DFT results

Compound & Space group & System & Theory & Remark & Top optical phonon [cm⁻¹] \\
\hline
LaCoCd5 & P4/mmm & - & DFT-HSE06 & doubtful: the cells may be in different spin or electronic states, so their differences needn't come from the stated change; without LO-TO splitting & 168 \\
ordered Ge0.5Si0.5C & R3m & uniaxial strain ε = +1% along [0001] & DFT-PBEsol & without LO-TO splitting & 911 \\
Ga3NiRu2Zr3 & P-62m & - & PET-OMat-S (machine-learned potential) & without LO-TO splitting & 224 \\
AsGa3InSb3 & Cm & P = 6 GPa & DFT-r2SCAN & without LO-TO splitting & 203 \\
Ir3Y2Zn & R-3m & - & MACE-MPA-0 (machine-learned potential) & without LO-TO splitting & 258 \\
Li2InGaS4 & I-4 & - & MACE-MPA-0 (machine-learned potential) & without LO-TO splitting & 369 \\
ordered GaP0.6Sb0.4 & R3m & lattice fixed to that of In5P3Sb2 & DFT-PBEsol & without LO-TO splitting & 274 \\
MoRuTiV & F-43m & - & DFT-PBEsol & without LO-TO splitting & 285 \\
ordered SnS0.25Se0.75 & R-3m & uniaxial strain ε = -1.2% along [1-100] & DFT-r2SCAN & without LO-TO splitting & 202 \\
IrNbPb & F-43m & - & DFT-PBEsol & without LO-TO splitting & 182 \\
BiI6Rh & C2 & - & r2SCAN+D3(BJ) & without LO-TO splitting & 199 \\
Ga2S5Zn2 & P-3m1 & - & PET-OMAD-S+D3(BJ) (machine-learned potential) & without LO-TO splitting & 440 \\
S2Se2TeTi & P-1 & - & r2SCAN+D3(BJ) & without LO-TO splitting & 321 \\
InPd3 & Pm-3m & +1.5% (111) biaxial strain, out-of-plane dimension fixed & DFT-PBEsol & without LO-TO splitting & 190 \\
Hg4Se4SnTe2Zn & Cm & P = 4 GPa & DFT-r2SCAN & without LO-TO splitting & 239 \\
HfIn3N4 & Pm-3m & (110) in-plane biaxial strain of -0.8% & DFT-HSE06 & without LO-TO splitting & 504 \\